Calculated properties

* Si on W's site in amorphous W2N, mean over sites: r²SCAN (remark: not checked against measurements; a learned potential made the glass; some hops end in hardly any well; sites were chosen for an easy hop of the host's atom) barrier to hop into a neighbouring W vacancy 1.26 eV
* clean (10-10) surface of AlN, F atom (bonded to Al of the surface; F-surface Al 1.67 Å; one of 2 alike) of reacted NF3 (split into N (on N) and 3 × F (on Al)), surface coverage 1.08 nm⁻²: r²SCAN+rVV10 (remark: other products may be lower) height above the adsorbate-free surface's top heavy atom 1.7 Å